Simulation summary

Formula & Space group & Case & Theory & Result & measured \\
\hline
Ga$_3$AsSb$_2$ & P3m1, No. 156 & point defect Se$_\text{Sb}$ (site 2 of 2), 1 in 8 & PBEsol & lattice constant a 4.216 Å; lattice constant c 10.32 Å; mean distance from the doped site to its 4 nearest neighbours 2.590 Å; change in volume per atom -0.436 % & - \\
HfZrTi2O8 & Pmm2 & - & PBE & lattice constant a 3.906 Å; lattice constant b 3.926 Å; lattice constant c 10.22 Å & - \\
SrGeTeS$_6$ & P312, No. 149 & - & PBE & lattice constant a 6.331 Å; lattice constant c 6.622 Å; density 3.469 g/cm³; mean distance to the nearest neighbour 2.483 Å; shortest distance between two atoms 2.399 Å & - \\
Ge$_2$As$_2$Te$_5$ & P$\bar{3}$m1, No. 164 & point defect Bi$_\text{Te}$ (next to 6 Ge), 1 in 20 & rev-vdW-DF2 & lattice constant a 4.136 Å; mean distance from the doped site to its 6 nearest neighbours 2.950 Å & - \\
Co$_4$Pd$_3$ & C2/m, No. 12 & point defect Cu$_\text{Pd}$ (site 2 of 2), 11.1% Cu & PBEsol & lattice constant a 11.05 Å; lattice constant b 2.607 Å; lattice constant c 6.341 Å; mean distance from the doped site to its 12 nearest neighbours 2.619 Å; change in volume per atom -1.277 % & - \\
lithium gallium sulfide & P3m1, No. 156 & - & PBEsol & lattice constant a 3.791 Å; lattice constant c 6.428 Å; density 2.922 g/cm³; mean distance to the nearest neighbour 2.262 Å; shortest distance between two atoms 2.171 Å & LiGaS2 (Pna21): density 2.94 g/cm³ (calculated X-ray density) \\
InAl3O6 & Cm & - & PBE & lattice constant a 12.40 Å; lattice constant b 3.069 Å; lattice constant c 5.863 Å; density 4.451 g/cm³; mean distance to the nearest neighbour 1.833 Å; mean distance from In to its 6 nearest neighbours 2.162 Å & - \\
Ti2CS & P63/mmc & - & r²SCAN & lattice constant a 3.206 Å; lattice constant c 11.23 Å & a = 3.21, c = 11.2 Å (hexagonal) \\
Ti4TaNbRu6 & I4mm & - & PBE & lattice constant a 4.400 Å; lattice constant c 18.68 Å & - \\
CaBGeP & - & (100) slab, about 8 Å thick (on the ordered crystal's own axes) & PBEsol & lattice constant a 3.986 Å; lattice constant b 8.966 Å; mean distance to the nearest neighbour 2.186 Å; height between the outermost atoms 6.332 Å & - \\
In$_2$GaP$_2$As & P3m1, No. 156 & point defect Pb$_\text{In}$ (site 4 of 4), 1 in 12 & PBEsol & lattice constant a 4.108 Å; lattice constant c 20.36 Å; mean distance from the doped site to its 4 nearest neighbours 2.677 Å; change in volume per atom 1.277 % & - \\
Ga$_5$AlN$_6$ & P3m1, No. 156 & point defect O$_\text{N}$ (site 6 of 6), 5.56% O & PBEsol & lattice constant a 3.181 Å; lattice constant c 15.54 Å; mean distance from the doped site to its 4 nearest neighbours 2.023 Å; change in volume per atom 1.226 % & - \\